- hydroxylated monoclinic ZrO2 (-111) facet with 4.5 μ-OH groups per nm², surface Zr atom (bonded to 7 O, and to O of the adsorbate; 1.7 Å below the adsorbate-free surface's top heavy atom) beside intact adsorbed Si(nPr)(OMe)3, adsorption density 0.75 nm⁻²: PBEsol ΔSCF on r²SCAN+rVV10 geometries (remark: its lab check passed, but had no case like this; its calibration, in a metal, may not carry over; a bond of the surface opens; less sure for a transition metal in a compound) binding energy E_b of the zirconium 3d5/2 level with respect to the vacuum level of the surface without adsorbates (calibrated to one measured line) 186.08 eV